Simulation summary

We ran r²SCAN on the (11-20) surface of BaSrTe2 (space group R3m) (7.0 Å film) and found that its calculated smallest direct gap is 2.103 eV.
We ran LDA on a (100)-oriented AuBiCaSe3 surface (space group P2_1/m, No. 11) (15.1 Å thick film) and found that its calculated smallest direct gap is 0.362 eV.
When a nanosheet of Bi2GeSe4 (space group R-3m, No. 166) (2 ML) is calculated with TASK, the calculated smallest direct gap is 1.286 eV.
When a (100)-oriented Ag3KTe2 surface (space group C2/m, No. 12) (15.7 Å thick film) is calculated with PBEsol+D3, the calculated smallest direct gap is 0.345 eV.
We ran WC on H4PtSr (space group Immm, No. 71) and found that its calculated smallest direct gap is 1.843 eV.
When a nanosheet of ordered Cd0.5Hg0.5Te (space group P2_1/c, No. 14) (3 ML) is calculated with HSE12, the calculated smallest direct gap is 1.668 eV.
We ran HSE on a (100)-oriented AgGeInO4 surface (space group I-4, No. 82) (5.4 Å thick film) and found that its calculated smallest direct gap is 2.268 eV.
When a (11-20)-oriented In4P4SZn surface (space group R3m, No. 160) (4.1 Å thick film) is calculated with WC, the calculated smallest direct gap is 1.939 eV.
When the (100) surface of Cs2TeCl4Br2 (space group I4/mmm) (11.3 Å film) is calculated with v2-sregTM, the calculated smallest direct gap is 2.725 eV.
When the (001) surface of Rb2CdCl2Br2 (space group I4/mmm) (8.4 Å film) is calculated with BEEF-vdW, the calculated smallest direct gap is 3.300 eV.
When TaTcIrAl (space group F-43m) is calculated with HSE12s (remark: doubtful), the calculated smallest direct gap is 1.067 eV.
When a nanosheet of BrINbSe2 (space group P-1, No. 2) (2 ML) is calculated with HSE06+D3(BJ), the calculated smallest direct gap is 1.954 eV.